First-principles data

optPBE-vdW run on Ca2HfS4 in I4/mmm finished: me* = 0.27 mₑ
CAM-B3LYP+SOC run on Br5InK2 in C2 finished: calculated bandgap = 6.6 eV
r2SCAN+rVV10 run on Mo3Se2Te6Ti in P3m1, uniaxial [1-100] strain of +2%, laterally clamped (remark: without LO-TO splitting) finished: highest-frequency Γ mode without LO–TO splitting = 319 cm⁻¹
HSE06 run on BaMg2Sr in P4/mmm finished: formation energy = -0.1 eV per atom
SevenNet-l3i5+D3(BJ) (machine-learned potential) run on KRbIn2As2O in Cm finished: volume = 26 A^3/atom
PBEsol run on Mg5S2SeTe2 in R3m finished: volume = 27 A^3/atom
HSE06 run on GeRu2SiY in I4mm, biaxial ε∥ = +2%, (001) plane (remark: without LO-TO splitting) finished: highest-frequency Γ mode without LO–TO splitting = 381 cm⁻¹
r²SCAN run on BBe2F2FrO3 in R32, biaxial ε∥ = -1%, (0001) plane finished: lowest q = 0 optical phonon frequency ν_opt (minus sign if imaginary) = 60.10 cm⁻¹, average high-frequency dielectric constant = 2.309, isotropically averaged refractive index n(λ → ∞) = 1.520, birefringence n∥ − n⊥ relative to the optic axis = -0.055